Computed values

| Crystal | Case | Functional | Remark | Result |
|---|---|---|---|---|
| amorphous indium gallium zinc oxide with an atomic ratio of In:Ga:Zn = 5:1:6 | O atom (bonded to 3 In and 1 Zn at 2.00 to 2.38 Å), quenched structure 5, no defects | LAK on r²SCAN geometries | such values missed their lab check; a learned potential made the glass | ¹⁷O quadrupole coupling constant (C_Q) -2.15 MHz |
| amorphous In-Ga-Zn oxide (In:Ga:Zn = 1:1:2) | O atom (bonded to 1 Ga and 3 Zn; 2.75 Å from the defect) at an O vacancy (charge 0; the missing O was bonded to 2 Ga and 1 Zn; nearest metals Zn at 1.5 Å, Ga at 1.8 Å, Ga at 2.1 Å, Zn at 3.1 Å and Zn at 3.3 Å) | LAK on r²SCAN geometries | such values missed their lab check; a learned potential made the glass; includes a lasting rearrangement of the glass; the sign means little, as η is near 1 | ¹⁷O quadrupole coupling constant (C_Q) -2.81 MHz |
| amorphous indium gallium zinc oxide with an atomic ratio of In:Ga:Zn = 2:3:1 | O atom (bonded to 3 In and 1 Zn; 2.71 Å from the defect) at an O vacancy with one H 3.4 Å away (charge -1; as H on metal; the missing O was bonded to 2 In, 1 Ga and 1 Zn; the metals nearest to the vacant site are In at 1.5 Å, In at 1.8 Å, In at 2.6 Å, In at 2.8 Å and Ga at 3.4 Å) | r2SCAN | such values missed their lab check; a learned potential made the glass; metals trap two of the electrons, and in HSE06 such forms are almost never as stable as charge +1 | ¹⁷O quadrupole coupling constant (C_Q) -2.38 MHz; EFG asymmetry parameter η 0.17 |
| amorphous In-Zn oxide (In:Zn = 1:3) | O atom (bonded to 4 Zn; 3.77 Å from the defect) at interstitial H (charge +1; as a hydroxyl; nearest metals Zn at 2.4 Å, Zn at 2.4 Å, Zn at 2.6 Å, Zn at 2.6 Å and In at 2.6 Å) | LAK on r²SCAN geometries | such values missed their lab check; a learned potential made the glass | ¹⁷O quadrupole coupling constant (C_Q) -1.32 MHz |
| amorphous gallium zinc oxide with an atomic Ga:Zn ratio of 1:2 | O atom (bonded to 2 Ga and 1 Zn; 3.82 Å from the defect) at interstitial H (charge +1; as a hydroxyl; nearest metals Ga at 2.4 Å, Zn at 2.5 Å, Zn at 2.5 Å, Zn at 2.7 Å and Zn at 2.7 Å) | HSE06 on r²SCAN geometries | such values missed their lab check; a learned potential made the glass; includes a lasting rearrangement of the glass; the sign means little, as η is near 1 | ¹⁷O quadrupole coupling constant (C_Q) 4.17 MHz |
| amorphous indium gallium oxide with an atomic In:Ga ratio of 1:2 | O atom (bonded to 2 In and 1 Ga at 1.89 to 2.11 Å), quenched structure 3, no defects | LAK on r²SCAN geometries | such values missed their lab check; a learned potential made the glass | ¹⁷O quadrupole coupling constant (C_Q) 2.92 MHz |
| amorphous indium gallium zinc oxide with an atomic ratio of In:Ga:Zn = 1:4:1 | O atom (bonded to 3 In; 2.69 Å from the defect) at an O vacancy (charge 0; the missing O was bonded to 3 In and 1 Ga; nearest metals Ga at 1.6 Å, In at 1.8 Å, In at 2.6 Å, In at 2.7 Å and Ga at 3.2 Å) | HSE06 on r²SCAN geometries | such values missed their lab check; a learned potential made the glass | ¹⁷O quadrupole coupling constant (C_Q) 4.88 MHz |
| amorphous In-Ga-Zn oxide (In:Ga:Zn = 2:1:2) | O atom (bonded to 2 Ga and 1 Zn; 1.61 Å from the defect) at interstitial H (charge +1; as a hydroxyl; nearest metals Zn at 2.4 Å, Zn at 2.4 Å, In at 2.5 Å, In at 2.6 Å and Ga at 2.7 Å) | LAK on r²SCAN geometries | such values missed their lab check; a learned potential made the glass | ¹⁷O quadrupole coupling constant (C_Q) 4.72 MHz |
| amorphous indium gallium zinc oxide with an atomic ratio of In:Ga:Zn = 1:2:1 | O atom (bonded to 2 In, 1 Ga and 1 Zn at 1.86 to 2.35 Å), quenched structure 6, no defects | LAK on r²SCAN geometries | such values missed their lab check; a learned potential made the glass | ¹⁷O quadrupole coupling constant (C_Q) -3.37 MHz |
| amorphous gallium zinc oxide with an atomic Ga:Zn ratio of 5:1 | O atom (bonded to 2 Ga and 1 Zn at 1.83 to 2.11 Å), quenched structure 3, no defects | LAK on r²SCAN geometries | such values missed their lab check; a learned potential made the glass | ¹⁷O quadrupole coupling constant (C_Q) 4.39 MHz |
| amorphous indium gallium zinc oxide with an atomic ratio of In:Ga:Zn = 10:1:1 | O atom (bonded to 3 In; 3.68 Å from the defect) at an O vacancy (charge 0; the missing O was bonded to 2 In, 1 Ga and 1 Zn; nearest metals In at 1.4 Å, Ga at 1.7 Å, In at 2.5 Å, Zn at 2.6 Å and In at 3.5 Å) | LAK on r²SCAN geometries | such values missed their lab check; a learned potential made the glass | ¹⁷O quadrupole coupling constant (C_Q) 4.62 MHz |
| amorphous indium gallium zinc oxide with an atomic ratio of In:Ga:Zn = 2:1:3 | O atom (bonded to 1 In and 3 Zn; 3.56 Å from the defect) at an O vacancy (charge 0; the missing O was bonded to 1 In, 1 Ga and 2 Zn; nearest metals Zn at 1.6 Å, Zn at 1.6 Å, In at 2.0 Å, Ga at 2.3 Å and Zn at 3.3 Å) | r2SCAN | such values missed their lab check; a learned potential made the glass | ¹⁷O quadrupole coupling constant (C_Q) -3.23 MHz; EFG asymmetry parameter η 0.22 |
| amorphous indium gallium zinc oxide with an atomic ratio of In:Ga:Zn = 3:1:2 | O atom (bonded to 2 In and 2 Ga; 3.58 Å from the defect) at an O vacancy holding two H (charge 0; as two H on metals; the missing O was bonded to 4 In; nearest metals In at 2.1 Å, In at 2.2 Å, In at 2.5 Å, In at 2.5 Å and Ga at 3.6 Å) | LAK on r²SCAN geometries | such values missed their lab check; a learned potential made the glass | ¹⁷O quadrupole coupling constant (C_Q) 3.60 MHz |
| amorphous indium gallium zinc oxide with an atomic ratio of In:Ga:Zn = 4:1:1 | O atom (bonded to 2 In and 2 Ga at 1.84 to 2.50 Å), quenched structure 6, no defects | r²SCAN with semicore states | such values missed their lab check; a learned potential made the glass; the sign means little, as η is near 1 | ¹⁷O quadrupole coupling constant (C_Q) 3.60 MHz |
| amorphous InGaZnO4 generated with a cooling rate of 3 K/ps | O atom (neighbours Ga at 1.82 Å (which has 4 O), Zn at 1.92 Å (4 O), In at 2.10 Å (4 O); 2.59 Å from the defect) at an O vacancy with one H 2.1 Å away (charge -1; as H on metal; the missing O was bonded to 2 In, 1 Ga and 1 Zn; the metals nearest to the vacant site are In at 1.3 Å, In at 2.1 Å, Ga at 2.3 Å, Zn at 2.7 Å and Ga at 3.4 Å) | HSE06 on r²SCAN geometries | such values missed their lab check; a learned potential made the glass; metals trap two of the electrons, and in HSE06 such forms are almost never as stable as charge +1 | ¹⁷O quadrupole coupling constant (C_Q) 4.96 MHz; EFG asymmetry parameter η 0.47 |
| amorphous indium gallium zinc oxide with an atomic ratio of In:Ga:Zn = 5:1:3 | O atom (bonded to 2 In and 2 Zn; 2.99 Å from the defect) at an O vacancy (charge 0; the missing O was bonded to 4 In; nearest metals In at 1.8 Å, In at 1.9 Å, In at 1.9 Å, In at 3.6 Å and In at 3.7 Å) | r2SCAN | such values missed their lab check; a learned potential made the glass | ¹⁷O quadrupole coupling constant (C_Q) 2.33 MHz; EFG asymmetry parameter η 0.38 |
| amorphous indium zinc oxide with an atomic In:Zn ratio of 2:1 | O atom (bonded to 4 In at 2.07 to 2.24 Å), quenched structure 4, no defects | r²SCAN with semicore states | such values missed their lab check; a learned potential made the glass | ¹⁷O quadrupole coupling constant (C_Q) 1.98 MHz |
| Ga2O3 with an amorphous structure | O atom (bonded to 3 Ga; 2.92 Å from the defect) (the higher in coupling of 2 such) at an O vacancy holding two H (charge +2; as one H on metal and a hydroxyl; the missing O was bonded to 3 Ga; nearest metals Ga at 1.8 Å, Ga at 1.9 Å, Ga at 2.3 Å, Ga at 3.0 Å and Ga at 3.7 Å) | LAK on r²SCAN geometries | such values missed their lab check; a learned potential made the glass | ¹⁷O quadrupole coupling constant (C_Q) 5.49 MHz |
| amorphous indium gallium zinc oxide with an atomic ratio of In:Ga:Zn = 2:1:1 | O atom (bonded to 1 In, 1 Ga and 1 Zn; 3.79 Å from the defect) at an O vacancy (charge +2; the missing O was bonded to 3 In and 1 Zn; nearest metals In at 2.2 Å, In at 2.4 Å, In at 2.4 Å, Zn at 2.9 Å and Ga at 3.5 Å) | LAK on r²SCAN geometries | such values missed their lab check; a learned potential made the glass; includes a lasting rearrangement of the glass | ¹⁷O quadrupole coupling constant (C_Q) 4.01 MHz |
| amorphous indium gallium zinc oxide with an atomic ratio of In:Ga:Zn = 3:2:1 | O atom (bonded to 3 In and 1 Ga; 3.80 Å from the defect) at an O vacancy (charge 0; the missing O was bonded to 3 In; nearest metals In at 1.9 Å, In at 1.9 Å, In at 2.5 Å, In at 3.0 Å and Ga at 3.4 Å) | HSE06 on r²SCAN geometries | such values missed their lab check; a learned potential made the glass | ¹⁷O quadrupole coupling constant (C_Q) -2.00 MHz |
| amorphous In-Ga-Zn oxide (In:Ga:Zn = 1:3:6) | O atom (bonded to 2 Ga and 2 Zn; to 2 Ga and 1 Zn without the defect; 3.98 Å from the defect) at an O vacancy holding two H (charge +2; as one H on metal and a hydroxyl; the missing O was bonded to 2 Ga and 1 Zn; nearest metals Ga at 1.8 Å, Ga at 1.9 Å, Zn at 2.6 Å, Zn at 3.2 Å and Ga at 3.4 Å) | HSE06 on r²SCAN geometries | such values missed their lab check; a learned potential made the glass | ¹⁷O quadrupole coupling constant (C_Q) 4.29 MHz |
| amorphous indium gallium zinc oxide with an atomic ratio of In:Ga:Zn = 4:2:3 | O atom (bonded to 1 In and 2 Zn; 3.08 Å from the defect) at an O vacancy holding one H (charge -1; as H on metal; the missing O was bonded to 1 In, 1 Ga and 2 Zn; nearest metals Zn at 1.6 Å, Ga at 1.7 Å, Zn at 2.0 Å, In at 2.6 Å and Zn at 3.2 Å) | HSE06 on r²SCAN geometries | such values missed their lab check; a learned potential made the glass; it may ionize in a larger cell; metals trap two of the electrons, and in HSE06 such forms are almost never as stable as charge +1 | ¹⁷O quadrupole coupling constant (C_Q) 5.15 MHz |
| amorphous indium zinc oxide with an atomic In:Zn ratio of 1:2 | O atom (bonded to 1 In and 3 Zn; 3.30 Å from the defect) at an O vacancy with one H 2.9 Å away (charge -1; as H on metal; the missing O was bonded to 1 In and 3 Zn; the metals nearest to the vacant site are Zn at 1.5 Å, Zn at 1.6 Å, Zn at 1.9 Å, In at 2.7 Å and In at 2.9 Å) | r2SCAN | such values missed their lab check; a learned potential made the glass; metals trap two of the electrons, and in HSE06 such forms are almost never as stable as charge +1 | ¹⁷O quadrupole coupling constant (C_Q) -1.90 MHz; EFG asymmetry parameter η 0.45 |
| amorphous indium gallium zinc oxide with an atomic ratio of In:Ga:Zn = 3:1:1 | O atom (bonded to 3 In and 1 Zn; 3.05 Å from the defect) at an O vacancy holding two H (charge +2; as one H on metal and a hydroxyl; the missing O was bonded to 1 In and 2 Ga; nearest metals Ga at 1.9 Å, Ga at 2.2 Å, In at 2.8 Å, In at 3.4 Å and In at 3.5 Å) | HSE06 on r²SCAN geometries | such values missed their lab check; a learned potential made the glass | ¹⁷O quadrupole coupling constant (C_Q) 3.94 MHz |